First-principles data

Formula; Symmetry; Case; Theory; Result; measured
Na2ZnSiSe4; #121; -; r2SCAN+rVV10; ΔEf -0.94 eV atom⁻¹; -
BaSrBi; I4/mmm; -; r2SCAN+rVV10; "mass density 5.72 g cm⁻³; formation energy with respect to competing phases -13 meV per atom; atomisation energy per atom 3.26 eV atom⁻¹; density of states at the Fermi energy 0.21 per eV per atom"; -
ZrCl4; Fdd2; -; r2SCAN+D4; theoretical E_gap 3.51 eV; -
LiSrP; Pnma; -; perturbation theory for the dielectric response (r2SCAN); electronic dielectric constant used for the polaron calculation 7.09; -
La2NiI2; #187; -; DFT-r2SCAN; magnetization M 0.18 μB/atom; -
OsO2F; P4/mmm; -; r2SCAN+rVV10; "mass density 7.23 g cm⁻³; atomisation energy per atom 5.04 eV atom⁻¹; density of states at the Fermi energy 0.406 per eV per atom"; -
RbLaS2; R-3m; temperature: 300; DFT-r2SCAN; "lattice thermal conductivity anisotropy ratio κ_max/κ_min at 300 K (BTE, r2SCAN) 1.81; fraction of the phonon thermal conductivity carried by interband tunneling at 300 K (r2SCAN BTE) 2 %; 4-phonon to total scattering rate ratio for heat-carrying modes (phonon BTE, r2SCAN, 300 K) 10 %"; -
ZnSe7; #5; -; r2SCAN+rVV10; volume per atom 25.6 Å³/atom; -
NaMgF3; Pm-3m; -; DFT-HSE06; theoretical min. direct gap 8.87 eV; -
CuZnGa2PS3; Pmn21; temperature: 300; Boltzmann equation in PET-MAD, on a structure that the potential relaxed and DFT didn't; "relative weight of the Wigner coherence term in κ_lat at 300 K (BTE with an ML interatomic potential) 2 %; fraction of the scattering of heat-carrying phonons arising from four-phonon (4ph) processes at 300 K in a Boltzmann transport calculation with a machine learning interatomic potential (MLIP) 11 %; Λ at κ_cum/κL = 0.5 (MLP-based phonon BTE, 300 K) 189.4 nm"; -
CsGeBrCl2; #144; -; r2SCAN+rVV10; "dh 30.1 pC/N; lowest principal piezoelectric d coefficient (E ∥ polar axis) 6.0 pC/N; maximum shear-mode piezoelectric charge coefficient 20.8 pC/N; maximum thickness-shear mode (TSM) coupling k² 4.7 %"; -
ScNi2Si2; I4/mmm; -; DFT-PBE; magnetization M 0.00 μB/atom; -
Tl2Zr(BO3)2; #166; start: r²SCAN; GW (G0W0 from r2SCAN); theoretical E_gap 5.23 eV; -
CsCdSb; #198; -; DFT-PBE; "mass density 4.87 g cm⁻³; formation energy with respect to competing phases 40 meV per atom; atomisation energy per atom 1.75 eV atom⁻¹"; -
La2HgO4; #164; -; DFT-r2SCAN; magnetization M 0.00 μB/atom; -
Sr2AuTaO6; I4/m; -; DFT-r2SCAN; volume per atom 13.7 Å³/atom; -
MoZnGa4; #139; -; DFT-r2SCAN; volume per atom 18.1 Å³/atom; -
Nb6Ni16Ge7; Fm-3m; -; DFT-r2SCAN; "mass density 9.09 g cm⁻³; formation energy with respect to competing phases 3 meV per atom; atomisation energy per atom 5.22 eV atom⁻¹; density of states at the Fermi energy 0.64 per eV per atom"; -
SbOF; #19; -; DFT-HSE06; theoretical min. direct gap 4.85 eV; -
MoAsP; #36; -; r2SCAN, fully quasi-harmonic; r2SCAN full-QHA average linear CTE at 300 K 6.6 ×10⁻⁶ K⁻¹; -
SnB2O3F2; P3; -; r2SCAN+rVV10; "lowest optical phonon frequency ω_opt(Γ) 83 cm⁻¹; highest Γ-point phonon frequency including LO–TO splitting 1213 cm⁻¹; lowest principal static relative permittivity 9.13"; -
AgMoO2(AsO4); #62; -; r2SCAN with independent particles and HSE06's gap, at 589 nm; "birefringence at 589 nm (if below the direct band gap) 0.288; refractive index at 589 nm (for photon energies below the direct gap) 2.21"; -
GeSi; P63mc; -; DFT-r2SCAN; volume per atom 21.3 Å³/atom; -
BaThF6; Pm-3; -; DFT-r2SCAN; "mass density 7.79 g cm⁻³; formation energy with respect to competing phases 216 meV per atom; atomisation energy per atom 5.82 eV atom⁻¹"; BaThF6 (phase not stated): density 6.7 g/cm³